crystal, symmetry, system, theory, atomic volume [Å³ per atom]
HfTiV2N4, No. 25, uniaxially strained by -1.6% along [001], GFN1-xTB (tight binding), 8.6
HfV4C4P, I4/mmm, -, DFT-PBEsol, 10.8